compound  symmetry  method  result
AlRh5Y2B2  P4/mbm  r2SCAN  mean interband ε2 from 800 to 2500 nm 28
Sn3Hf2Sc4N3  C2/c  r2SCAN  volume 16.8 Å³ per atom
FeCo2Si  P4/mmm  r2SCAN  wavelength (dip in reflectance) 660 nm; reflectance (dip in reflectance) 46 %
Ru11PtBa20O48  Pm  r2SCAN  net magnetic moment 0.00 μB per atom